First-principles data

When MnPd2PtNi4 (P4/mmm) is calculated with LDA, the single-crystal elastic constant C13 is 180.3 GPa, the single-crystal elastic constant C33 is 265.7 GPa, the single-crystal elastic constant C44 is 125.2 GPa, the max. atomic spin moment ms is 3.150 Bohr magnetons, the spin-orbit-induced magnetic anisotropy energy (positive for an easy axis) is -0.009 meV/atom and the magnetocrystalline anisotropy energy density (positive for an easy axis) is -0.127 MJ/m³.
We ran HSE06 on InAg₂Gd₂ (P4/mbm, No. 127) and found that its single-crystal elastic constant C13 is 55.93 GPa, its single-crystal elastic constant C33 is 79.53 GPa, its single-crystal elastic constant C44 is 40.87 GPa, its max. atomic spin moment ms is 7.249 Bohr magnetons, its Poisson's ratio (Voigt–Reuss–Hill average) is 0.307 and its aggregate compressional wave velocity VP is 3.477 km/s.